## gaseous GaCl2(NEtMe), name: dichloro(ethylmethylamido)gallium
G0W0@ωB97X-D3(BJ)//ωB97X-D3(BJ) results
remark: not checked against measurements
binding energy of occupied level 20 (counted from the highest, with levels of like energy grouped): 27.3 eV
binding energy of occupied level 21 (counted from the highest, with levels of like energy grouped): 28.2 eV